Mo (Im-3m)
functional: r²SCAN+rVV10
electronic DOS in a window of about ±0.4 eV centered on the Fermi energy: 0.536 states/eV per atom

Mo₄SSeTe₆, neutral tellurium-on-molybdenum antisite defect (next to 2 Mo, 1 Se and 5 Te) in a sheet, 24 atoms per supercell
functional: PBE
electronic DOS in a window of about ±0.4 eV centered on the Fermi energy: 0.404 states/eV per atom